| compound | symmetry | case | functional | result |
|---|---|---|---|---|
| SnBiSbTe4 | R3m | sheet, 1 layer | rev-vdW-DF2 | mean nearest-neighbour (NN) spacing 3.089 Å; height difference Δz between the highest and lowest atoms 11.23 Å; cell parameter a 4.376 Å |
| AlN | F-43m | (110) surface, 12.4 Å film | DFT-r2SCAN | mean nearest-neighbour (NN) spacing 1.853 Å; film thickness measured between the outermost atomic centers 10.77 Å; minimum distance between any two atoms 1.779 Å |